{"compound": "AlN with 6.25% cation-site Si doping compensated by 2.08% cation-site vacancies in the layered-hexagonal (h-BN-type) phase, layers held planar", "system": "epitaxial constraint: wurtzite-phase (0001), biaxial strain +1%, single quasirandom configuration, Al44Si3N48", "method": "HSE06 on r2SCAN+rVV10 geometries", "remark": "not checked against measurements", "energy relative to the wurtzite film [meV per formula unit]": 335.1}
{"compound": "monoclinic ZrO2", "system": "Sc_{Zr}-N_{O} complex, charge -1, spin 1/2, on the O site with 4 Zr at a mean 2.21 Å, about C1 symmetry, nucleus: Zr with 6 O at 2.09 to 2.25 Å and 1 N at 2.21 Å, 2.21 Å from the atom with the most spin", "method": "PBEsol on HSE06 geometries", "remark": "this charge is never the stable one", "net spin on the atom (in its Voronoi cell) [electrons]": -0.007}